First-principles data

We ran vdW-DF3-opt2 on rhombohedral K3AuC4N4 in R3c and found that its calculated minimum direct energy gap is 4.286 eV.